{"compound": "Ag3TlHfS4", "space_group": "No. 215", "method": "BLYP", "volume per atom [Å3/atom]": 31}
{"compound": "Zr5Zn4Al", "space_group": "P4/mmm", "method": "PET-MAD-S 1.6 (machine-learned potential)", "bulk elastic modulus [GPa]": 106}